{"compound": "MnGaAl", "space_group": "P4_2/mmc", "method": "hybrid DFT (HSE06)", "remark": "doubtful", "E_f [eV atom⁻¹]": 0.01}
{"compound": "Cu2CaSnSe3S", "space_group": "Cm", "method": "DFT-LDA", "remark": "doubtful: it includes the strain energy of another functional's geometry", "E_f [eV atom⁻¹]": -0.66}
{"compound": "K2V2Br5Cl", "space_group": "Amm2", "method": "vdW-DF2", "remark": "not the ground state", "E_f [eV atom⁻¹]": -1.53}
{"compound": "SnPtS4", "space_group": "P3m1", "system": "1 + 1 superlattice", "method": "MS-PBEl", "remark": "doubtful: it includes the strain energy of another functional's geometry", "E_f [eV atom⁻¹]": -0.30}
{"compound": "CaCu2O3", "space_group": "Cmmm", "method": "r2SCAN+rVV10", "remark": "doubtful: it includes the strain energy of another functional's geometry", "E_f [eV atom⁻¹]": -1.60}
{"compound": "Ba2Pt2ZnCd", "space_group": "C2/m", "method": "r2SCAN+SOC", "remark": "doubtful: it includes the strain energy of another functional's geometry", "E_f [eV atom⁻¹]": -0.66}
{"compound": "CsVN2", "space_group": "Fd-3m", "method": "DFT (PBEsol)", "E_f [eV atom⁻¹]": -0.89}
{"compound": "SrZrAu2", "space_group": "P4/mmm", "method": "PET-OMat-S (machine-learned potential)", "E_f [eV atom⁻¹]": -0.57}
{"compound": "ScGa2Al2N5", "space_group": "R3m", "method": "SevenNet-l3i5 (machine-learned potential)", "E_f [eV atom⁻¹]": -1.06}
{"compound": "Al2NP", "space_group": "P3m1", "method": "DFT (PBEsol)", "E_f [eV atom⁻¹]": -0.71}
{"compound": "YB2C2", "space_group": "P4/mbm", "method": "MACE-MPA-0 (machine-learned potential)", "E_f [eV atom⁻¹]": -0.51}
{"compound": "VPd", "space_group": "P4/mmm", "method": "DFT (PBEsol)", "E_f [eV atom⁻¹]": -0.22}
{"compound": "Li7O2Cl3", "space_group": "I4/mmm", "method": "MACE-MPA-0 (machine-learned potential)", "E_f [eV atom⁻¹]": -1.90}
{"compound": "LaPd2Ga3", "space_group": "P6/mmm", "method": "LAK", "E_f [eV atom⁻¹]": -0.76}
{"compound": "sylvanite AuAgTe4", "method": "DFT (r2SCAN)", "E_f [eV atom⁻¹]": -0.09}
{"compound": "In2Ga5P6Sb", "space_group": "R3m", "method": "hybrid DFT (HSE06)", "E_f [eV atom⁻¹]": -0.38}